Computed values

HSE12 gives the (100) surface plane of Co2NiAl5 (No. 107) (film thickness 4.0 Å) a work function of 4.45 eV. rev-vdW-DF2 predicts that the (100) surface of Ti3Ta (Imm2) (8.4 Å film) has a work function of 3.54 eV. PBEsol predicts that a (100) film of CaScTaIr2 (about 9 Å thick, with Rh for the outermost Ir) has a work function of 3.49 eV. HISS+SOC gives the (100) surface plane of Ta2RuPt (No. 139) (film thickness 4.0 Å) a work function of 4.26 eV.